formula & symmetry & system & functional & remark & theoretical width of the largest electronic gap close to E$_F$ [eV] \\
\hline
BaB2VO6 & R-3 & Be substituting for B, 1 in 8 & HSE06 & doubtful & 1.319 \\